Computed values

Formula; Space group; System; Method; Remark; Defect formation energy [eV]
Ti3C2As; P6_3/mmc; neutral vacancy on the C sublattice, 48 atoms per supercell, pure elements as reference; DFT-PBEsol; -; 2.14
Rh3Y2Si; R-3m; neutral vacancy on the Y sublattice, 24 atoms per supercell, pure elements as reference; DFT-PBEsol; -; 2.36
SnCuBa; P-6m2; neutral antisite Cu on the Sn sublattice, 24 atoms per supercell, pure elements as reference; DFT-HSE06; doubtful: it includes the strain energy of another functional's geometry; 1.38
Ca3As2P; P-62m; neutral antisite As on the P sublattice, 36 atoms per supercell, pure elements as reference; DFT-PBEsol; -; 0.11